DFT results

Compound; System; Theory; Remark; Result
a free-standing (111) film of 5 cation layers cut from monoclinic (P21/c) HfO2; in-plane lattice relaxed, with areas as cut, bare; one-shot HSE06 on r2SCAN+rVV10 orbitals and geometries; not checked against measurements; "specific surface energy (mean of both faces) 1.29 J/m^2; energy above the bulk monoclinic (P21/c) polymorph 391.4 meV per cation"
isolated slab with 12 metal-atom layers built from bulk P42/nmc Hf0.5Zr0.5O2 in the (110) orientation; orientation given in the axes of a 3.6 × 3.6 × 5.2 Å cell, Hf planes alternating with Zr planes, both faces clean; one-shot HSE06 on r2SCAN+rVV10 orbitals and geometries; "not checked against measurements; it may have no barrier to the lower form; only metastable"; "specific surface energy (mean of both faces) 1.53 J/m^2; energy above the bulk monoclinic (P21/c) polymorph 334.1 meV per cation"
vacuum-separated ZrO2 (100) slab containing 6 cation planes and constructed from the antipolar orthorhombic structure (space group Pbca); O exchanged for NH on both surfaces at 1 per 27 Å² each, indexed to lattice parameters 10.1, 5.3 and 5.1 Å; r2SCAN on r2SCAN+rVV10 geometries; not checked against measurements; "specific surface energy (mean of both faces, relative to the crystal and free NH3 and H2O at 0 K) 2.62 J/m^2; formation energy relative to bulk monoclinic P21/c and gas-phase NH3 and H2O at 0 K 770.0 meV per cation; parent bulk phase energy with the monoclinic (P21/c) bulk set to zero 39.8 meV per cation; substitution energy relative to the clean slab, per O replaced by NH, with NH3 as reactant and H2O as by-product (negative if exothermic) 1.244 eV"